{"compound": "lone NO molecule on free-standing monolayer h-BN with a 10-atom double-hexagon pore, one H bonded to each of its 8 edge atoms", "system": "the relaxed defect's two sides differ, and one is called the upper, in its physisorption well on the upper side on the way in", "method": "r²SCAN+rVV10", "height of its centre of mass above the sheet's mid-plane [Å]": 1.90, "lateral distance of the center of mass from the defect center [Å]": 0.19, "angle between the line from the molecule's N to its O and the normal that points away from the sheet [degrees]": 73, "q_Bader(molecule) [e]": -0.01, "shortest interatomic distance between the molecule's nitrogen and the sheet's hydrogen [Å]": 2.55, "shortest interatomic distance between the molecule's oxygen and the sheet's hydrogen [Å]": 2.82}